Calculated properties

## θ-aluminum(III) oxide in C2/m, ε_[100] = +2.4%, uniaxial
DFT-r2SCAN results
mean electron mass: 0.39 electron masses

## intermetallic Ni2RhAl3 in P3m1
mBEEF results
density of states within about 0.2 eV of the Fermi level: 0.514 states/eV per atom

## VMo3Se7Te in P3m1
DFT (LDA) results
remark: doubtful: it includes the strain energy of another functional's geometry
energy of formation: -0.7 eV per atom

## NaLi2WO4 (sodium lithium tungsten oxide) in I-42m
DFT-r2SCAN results
volume: 12 Å³ per atom